gas-phase addition MoO₂(acac)2 + SiH₄ → Mo(SiH₃O)(acac)2(OH), acac: acetylacetonate by transition-state theory with Eckart tunneling on ωB97M-V//ωB97X-D3(BJ) (ωB97X-V for some structures) (remark: not checked against measurements; needs a change of spin, so may be far slower; may be far slower at low pressure; a path in another spin may be far faster) → log10 of the reaction probability per collision (100 °C, singlet path, high-pressure limit) -23.8, log10 of the reaction probability per collision (200 °C, singlet path, high-pressure limit) -19.9, log10 of the reaction probability per collision (300 °C, singlet path, high-pressure limit) -17.3, log10 of the reaction probability per collision (400 °C, singlet path, high-pressure limit) -15.4